DFT results

PBEsol predicts that hexagonal EuMg2 (P6/mmm) has a ρ_calc of 4.077 g/cm3, an avg. NN distance r_NN of 3.158 angstrom, a unit-cell parameter a of 5.342 angstrom, a c of 3.306 angstrom and a mean Mg-site bond distance (CN = 3) of 3.084 angstrom.